{"compound": "O-covered Cu(100) at a coverage of 3.9 O atoms/nm², starting from the clean surface", "system": "removal of one surface atom as Cu(g), 1.01 nm² cell", "method": "r²SCAN+rVV10", "remark": "not checked against measurements; an upper bound", "ΔE_removal at the most favorable site found, with any ligands drawn from the surface [eV]": 4.82}
{"compound": "α-quartz SiO2", "space_group": "P3_221", "system": "Pt_Si, net spin 2 μB at charge 0 and 1 μB at charge -1", "method": "DD-r²SCAN", "remark": "such values missed their lab check", "vertical emission energy for radiative electron capture at charge state 0 [eV]": 4.74, "vertical optical ionization energy, electron to the conduction band, initial charge state -1 [eV]": 6.95, "vertical emission energy for radiative hole capture at charge state -1 [eV]": 3.63, "vertical optical ionization energy, hole to the valence band, initial charge state 0 [eV]": 5.84}